Simulation summary

adsorbed ZrCl4 on graphite(0001) (coverage 0.77 per nm², intact) was studied in r2SCAN+rVV10, where its nearest nonbonded approach of adsorbate Zr to surface C equals 4.02 Å and its largest Zr-Cl bond length change, adsorbed minus free molecule equals 0.004 Å.